| crystal | space group | system | theory | remark | result |
|---|---|---|---|---|---|
| monoclinic TlGa2AlP4 (thallium gallium aluminum phosphide) | Pm | - | HSE06@PBE | - | computed minimum vertical band gap 1.374 eV |
| monoclinic W2HfS4Se2 | Cm | - | PBE+D3(BJ) | - | formation enthalpy -0.94 eV atom⁻¹ |
| monoclinic Fe5Pt3Ni2 intermetallic | P2/m | - | r²SCAN | - | density of electronic states g(E) within roughly 0.2 eV on either side of the Fermi level 0.503 states/eV per atom; spin polarization ratio near the Fermi energy -45.42 %; largest on-site spin moment 3.042 μ_B |
| monoclinic Pb3Hg2Te5 (lead mercury telluride) | C2/m | - | vdW-DF-cx | - | volume per atom 31.5 Å³/atom |
| tetragonal KAgO (potassium silver oxide) | I4/mmm | +1.5% shear deformation between [110] and [001] | r²SCAN | - | electron band mass 0.62 mₑ |
| trigonal ordered In0.5Ga0.5As | P3m1 | ε_biax = -1.6% in the (0001) plane | GFN1-xTB (tight binding) | - | volume per atom 24.7 Å³/atom |
| NbWS3Se | P3m1 | - | GFN1-xTB (tight binding) | doubtful: it relaxed to a cell whose proportions differ from the given one's by over 8% | lowest zone-centre optic mode frequency (negative when imaginary) 12.64 cm⁻¹ |
| tetragonal MgAl2PbO6 (magnesium aluminum lead oxide) | P4/mmm | - | GGA-PBE | - | formation enthalpy -1.95 eV atom⁻¹ |
| In2SbF | P4/nmm | - | SevenNet-l3i5 (machine-learned potential) | without LO-TO splitting | highest optical phonon frequency at Γ 196 cm⁻¹ |
| orthorhombic ordered Mg0.75Zn0.25O | Cmmm | - | GGA-PBE | - | lattice constant a 6.035 Å; b lattice parameter 8.539 Å; lattice parameter c 3.023 Å; mass density 4.313 g/cm^3; mean NN distance 2.122 Å |
| cubic ordered Na0.75Li0.25Cl | P-43m | - | GGA-PBEsol | - | lowest zone-centre optic mode frequency (negative when imaginary) 56.82 cm⁻¹; relative permittivity εr (electronic contribution, averaged over directions) 2.218 |
| cubic ordered Rb0.5K0.5Cu | Fm-3m | under 2 GPa | GGA-PBEsol | - | lattice constant a 7.600 Å; mass density 3.808 g/cm^3; mean NN distance 3.291 Å; mean Cu-site bond distance (CN = 8) 3.291 Å |
| MgZnGe2O4 | Cm | - | GGA-PBE | - | harmonic mean of the directional hole effective masses 0.804 mₑ |
| Sn3S4Se2 | P3m1 | +3.6% biaxial strain in the (0001) plane | PBE+D3(BJ) | - | strain along the (0001) plane normal -4.076 % |
| trigonal ordered CuS0.5Se0.5 | P3m1 | - | DFT-LDA | - | formation enthalpy -0.13 eV atom⁻¹ |
| monoclinic Na2LaYO4 (sodium lanthanum yttrium oxide) | C2/m | [100] axis strained uniaxially by -1% | GGA-PBEsol | - | volume per atom 14.8 Å³/atom |